{"compound": "V₃Si₂O₇", "space_group": "C2/m", "method": "r2SCAN+U", "largest atomic moment [μB]": 2.14, "magnetisation [T]": 0.00, "lead of parallel spins over the best other order [meV per magnetic atom]": -292}
{"compound": "BaFeSn", "space_group": "P-1", "method": "DFT-r2SCAN", "remark": "the magnetic order is undecided", "largest atomic moment [μB]": 2.92, "magnetisation [T]": 0.35, "size of the spin polarisation at Fermi level [%]": 34}
{"compound": "Ti₄Te₅", "space_group": "C2/c", "method": "r2SCAN+rVV10", "largest atomic moment [μB]": 1.06, "magnetisation [T]": 0.00, "size of the spin polarisation at Fermi level [%]": 75, "lead of parallel spins over the best other order [meV per magnetic atom]": -20}
{"compound": "FeCoCsO₄", "space_group": "Pna2₁", "method": "DFT-HSE06", "largest atomic moment [μB]": 3.61, "magnetisation [T]": 0.00}
{"compound": "Hg₂Mn₄Ba₃As₄", "space_group": "C2/m", "method": "DFT-r2SCAN", "largest atomic moment [μB]": 3.92, "magnetisation [T]": 0.00, "size of the spin polarisation at Fermi level [%]": 0.00, "lead of parallel spins over the best other order [meV per magnetic atom]": -375}
{"compound": "YScMnNiIr", "space_group": "C2", "method": "DFT-r2SCAN", "largest atomic moment [μB]": 3.77, "magnetisation [T]": 0.00, "size of the spin polarisation at Fermi level [%]": 0.00, "lead of parallel spins over the best other order [meV per magnetic atom]": -33}
{"compound": "CoTe2", "space_group": "Pa-3", "method": "DFT-r2SCAN", "largest atomic moment [μB]": 1.13, "magnetisation [T]": 0.18, "size of the spin polarisation at Fermi level [%]": 86, "lead of parallel spins over the best other order [meV per magnetic atom]": 119}
{"compound": "ZrRuO4", "space_group": "P2/c", "method": "DFT-r2SCAN", "largest atomic moment [μB]": 1.10, "magnetisation [T]": 0.00, "lead of parallel spins over the best other order [meV per magnetic atom]": -2}